First-principles data

Compound	Space group	System	Method	Remark	Isotropic part of the ²⁹Si hyperfine tensor [MHz]	Axial spin-dipolar term b of the ²⁹Si A-tensor (A∥ = a_iso + 2b) [MHz]
3C-SiC	F-43m	B on C's site next to interstitial H, 3C polytype, charge +1, spin 1/2, about C2v symmetry, nucleus: Si with 4 C at 1.88 to 1.90 Å, 4.78 Å from the atom with the most spin, mean of 2 alike	hybrid DFT (HSE06)	probably depends on the cell's size; the isotropic part lacks core polarization	4.76	-2.44
diamond cubic Si	-	pair made of a substitutional Bi atom and a Si vacancy, charge 0, spin 1/2, about Cs symmetry, nucleus: Si with 4 Si at 2.36 Å, 3.84 Å from the atom with the most spin, mean of 2 alike	DD-PBE0 on HSE06 geometries	the ground state is unsure; may be spin-contaminated; the isotropic part lacks core polarization	-20.8	-3.88